Computed values

With HSE06, we obtain for rhombohedral Mn1 Se8 Ti4 (R-3m, no. 166) a calculated electronic band gap of 0.2 eV.
With HSE06, we obtain for monoclinic Br6 Cu2 Np1 (P2₁/c, no. 14) a calculated electronic band gap of 2.3 eV.
Calculations on cubic Bi1 Hf1 K1 O6 Sr1 (F-43m, no. 216) with r2SCAN yield a calculated electronic band gap of 2.1 eV.
Calculations on AgNbBr6 (R-3) with HSE06 yield a calculated electronic band gap of 1.8 eV.